According to rSCAN, a freestanding sheet of GaAlIn10Te12 (remark: doubtful: it includes the strain energy of another functional's geometry) has a mixing energy relative to isostructural In5GaTe6 and In5AlTe6 sheets of -0.204 meV atom⁻¹.